Computed values

[r²SCAN] Pd6Au3In (P21/m, no. 11): n(In 5p) per atom summed over filled states = 1.9, normalized first moment of the occupied In 5p projected density of states about EF = -3.72 eV
[r²SCAN] Mg2PdBi (P4/mmm): n(Pd 4d) per atom summed over filled states = 9.7, normalized first moment of the occupied Pd 4d projected density of states about EF = -3.29 eV, n(Bi 6s) per atom summed over filled states = 1.9, normalized first moment of the occupied Bi 6s projected density of states about EF = -11.11 eV, n(Bi 6p) per atom summed over filled states = 3.8, normalized first moment of the occupied Bi 6p projected density of states about EF = -3.17 eV
[r²SCAN] Ti3P-type La3Ge: n(La 5d) per atom summed over filled states = 2.2, normalized first moment of the occupied La 5d projected density of states about EF = -1.22 eV, n(La 4f) per atom summed over filled states = 0.1, normalized first moment of the occupied La 4f projected density of states about EF = -0.92 eV, n(Ge 4s) per atom summed over filled states = 1.4, normalized first moment of the occupied Ge 4s projected density of states about EF = -7.81 eV
[r²SCAN] Na4Tl3InO8 (R-3m, no. 166): n(Tl 6s) per atom summed over filled states = 0.8, VBM-referenced center of mass of the occupied Tl 6s partial DOS = -4.94 eV, n(Tl 6p) per atom summed over filled states = 0.8, VBM-referenced center of mass of the occupied Tl 6p partial DOS = -2.50 eV, n(In 5s) per atom summed over filled states = 0.6, VBM-referenced center of mass of the occupied In 5s partial DOS = -4.13 eV